Computed values

WMo8Pt3 [P2/m, no. 10], neutral molybdenum vacancy defect (site 1 of 5), cell size N_atoms = 24
functional: DFT-r2SCAN
mean outward relaxation of the nearest neighbours around the defect: -0.020 Å
maximum atomic displacement in the host lattice: 0.058 Å

Ta2Ir2Au [P4/mbm, no. 127], tantalum-site titanium, dopant: Ti, 12.5%
functional: DFT-r2SCAN
average DOS within approximately ±0.4 eV of the Fermi level: 0.547 states/eV per atom

Cu2InSe2S(010) slab [Cc, no. 9], 5.9 Å thick layer
functional: DFT-PBEsol
theoretical Eg: 0.00 eV

BeAg2GeSe4 [I-4, no. 82]
functional: DFT-HSE06
unit-cell parameter a: 5.940 Å
unit-cell edge length c: 10.48 Å

Ca4Co3NiO4 [Fmmm, no. 69]
functional: DFT-PBEsol
magnetic moment: 0.25 μ_B/atom

ZrTi3Mn2 [P4/mmm, no. 123]
functional: DFT-r2SCAN
stiffness matrix element C33: 195.8 GPa
stiffness matrix element C44: 34.20 GPa
ν_VRH: 0.343
polycrystalline longitudinal elastic wave velocity vl: 5.759 km/s
aggregate shear-wave velocity VS: 2.817 km/s
θD from elastic constants: 378.2 K

NiIn6 [P4/mmm]
functional: DFT-PBEsol
average DOS within approximately ±0.4 eV of the Fermi level: 0.482 states/eV per atom

CsHgAlF6 [P312, no. 149], neutral hydrogen interstitial, pure-element reservoirs, 27-atom supercell
functional: DFT-PBEsol
ΔEf: 0.26 eV